First-principles data

LaScAu4In2 in R-3m, Pd substituting for Au (14-fold site), 1 in 16
functional: r2SCAN
lattice parameter a: 4.792 Å
lattice parameter c: 25.77 Å
average distance from the dopant site to its 14 nearest neighbors: 3.109 Å
per-atom volume change ΔV/V0: -0.325 %

monoclinic PtS₃SeSn in Cm
functional: r²SCAN+D3(BJ)
average layer-to-layer distance: 5.750 Å